Simulation summary

TASK gives an N vacancy near the interface of a SiO2 layer on top of Si3N4 (3-coordinated site (all Si) in amorphous Si3N4, 3.6 Å away from interface 2) (remark: one site in one model; not converged with the cell's size; the same calculation in HSE06 missed its lab check) a transition level above valence band of amorphous Si3N4 (+1/0) of 1.15 eV.